## CoPd2GeSb7 (space group P1, triclinic)
r2SCAN results
remark: doubtful: the cell and its end members may not have kept one structure
energy of mixing from CoPd2Sb8 and CoPd2Ge8 in the P-1 structure: -0.594 meV/atom

## CoPd2Ge7Sb (space group P1)
r2SCAN results
remark: doubtful: the cell and its end members may not have kept one structure
energy of mixing from CoPd2Sb8 and CoPd2Ge8 in the P-1 structure: 10.69 meV/atom